DFT results

According to r2SCAN, with independent particles, GdYC4 (Cmmm) has a k_film(193 nm) of 0.76 and a refractive index n of the film at 193 nm of 2.08.
According to r2SCAN+rVV10, a Be2ClF7(001) slab (Cc) has a surface formation energy of 0.47 J/m^2.
At the r2SCAN+rVV10 level, ZnAl2As2Te (Cmc2_1) shows a ρ of 4.49 g/cm^3 and a cohesive energy per atom of 3.51 eV/atom.
At the r2SCAN meta-GGA level, Zr5Al (P-6m2) shows a magnetization M of 0.00 Bohr magnetons per atom.
At the the Bethe-Salpeter equation (on r2SCAN's bands) level, BaNb2O6 (Pbam) shows a lowest singlet exciton binding energy from the Bethe–Salpeter equation of 0.570 eV, an energy separation from S_1 to the first bright excitonic state of 0.000 meV, an energy of the first non-dark singlet exciton relative to the lowest singlet of 0.000 meV, a total oscillator strength per unit volume of the lowest-energy bright exciton of 0.34 per nm³, an oscillator strength of the first bright exciton along its strongest polarization direction of 1.0 per nm³ and a singlet–triplet exchange splitting of the lowest exciton of 31.7 meV.
At the r2SCAN+rVV10 level, a MgGa2S4(0001) slab (R-3m) shows a surface formation energy of 0.13 J/m^2.
At the r2SCAN meta-GGA level, Ce3Be3Al2O12 (Ia-3d) shows a heat of formation of -3.29 eV/atom.
At the HSE06 hybrid DFT level, CuSbTeSe (P2_1/m) shows a calculated band gap E_g of 0.93 eV.
According to r2SCAN+rVV10, IrAsSe (Pca2_1) (non-spin-polarized) has an elastic shear modulus of 112 GPa and a Young's modulus E of 276 GPa.
According to HSEsol, AlAs3Te6 (Cm) has a heat of formation of -0.14 eV/atom.
According to derived from HSE06, and from the Bethe-Salpeter equation (on r2SCAN's bands, from G0W0's gap), with any spin-orbit correction, GaBCH3F3 (P-3m1) (gap: G0W0) has a lowest bright exciton energy (incl. any SOC shift) of 6.95 eV.
According to HSE06+D3, ThS2 (P-3m1) has a calculated band gap E_g of 3.58 eV.
According to r2SCAN+U, Na4Cu2O3 (Cmcm) (temperature: 300) has a r2SCAN+U Boltzmann-transport lattice thermal conductivity κ_l along the highest-κ direction at 300 K of 4.16 W/m-K, an orientation-averaged κ_ph at 300 K with all elements monoisotopic (Boltzmann transport, r2SCAN with a Hubbard U correction) of 3.84 W/m-K, a four-phonon contribution to the total scattering rate of heat-carrying phonons at 300 K (BTE, r2SCAN+U) of 10.2 %, a phonon mean free path at 50% cumulative lattice thermal conductivity at 300 K (BTE, r2SCAN+U) of 26.4 nm, a lattice thermal conductivity along the a axis at 300 K from the Boltzmann transport equation with r2SCAN+U of 3.63 W/m-K and a lattice contribution to the thermal conductivity along b at 300 K (Peierls–Boltzmann equation, r2SCAN with a Hubbard U correction) of 4.16 W/m-K.
At the the Bethe-Salpeter equation (on r2SCAN's bands) level, NaPaO3 (R-3c) (gap: G0W0) shows a lowest singlet exciton binding energy from the Bethe–Salpeter equation of 0.917 eV, an energy separation from S_1 to the first bright excitonic state of 683 meV, an energy of the first non-dark singlet exciton relative to the lowest singlet of 345 meV and a singlet–triplet exchange splitting of the lowest exciton of 234.5 meV.
According to HSE06 hybrid DFT, Al4BiSb3 (R3m) has a calculated band gap E_g of 1.44 eV.
At the r2SCANh level, Na2BiTi2TaO3F12 (Cc) shows a calculated fundamental gap including spin–orbit effects of 4.87 eV, a ρ of 4.43 g/cm^3 and a formation energy ΔE_cp relative to the most competing phases of 32 meV/atom.